First-principles data

Ir₇Ta (No. 187)
functional: r2SCAN
V/N: 15 Å^3/atom

As₄Fe₃Mn₂ (No. 84)
functional: r2SCAN
density ρ: 6.79 g/cc
decomposition energy (negative if stable): 50 meV/atom
cohesive energy (E_coh): 3.74 eV/atom
density of states at the Fermi energy: 0.33 per eV per atom